- Si(100)-(2×1), with one OH and one H on each dimer, and every OH on the same side of the row, reacted Si2H6 (split into SiH3 (on Si) and H4OSi (with OH from the slab, with no bond to the surface)), coverage 0.85 per nm²: r2SCAN on r2SCAN+rVV10 geometries (remark: other products may be lower) change in the vacuum energy level from the adsorbate-free to the adsorbate-covered surface 0.14 eV
- non-crystalline SiO2 carrying 4.1 Si-CH3 terminations per nm² of surface, intact adsorbed Sn(NMe2)4, surface coverage 0.69 nm⁻²: r2SCAN on r2SCAN+rVV10 geometries (remark: one small patch, and a learned potential made the glass) change in the vacuum energy level from the adsorbate-free to the adsorbate-covered surface 0.05 eV
- a-Al2O3 (7.2 F/nm²), intact adsorbed AlMe2Cl, surface coverage 0.90 nm⁻²: r2SCAN on r2SCAN+rVV10 geometries (remark: one small patch, and a learned potential made the glass; the surface is metastable, as it has a lower form; a bond of the surface opens) change in the vacuum energy level from the adsorbate-free to the adsorbate-covered surface -0.14 eV
- HfO2(-111) (monoclinic, hydroxylated, 2.3 terminal OH nm⁻² + 2.3 bridging OH nm⁻²), intact adsorbed NEt3, surface coverage 0.76 nm⁻²: r2SCAN on r2SCAN+rVV10 geometries change in the vacuum energy level from the adsorbate-free to the adsorbate-covered surface -0.64 eV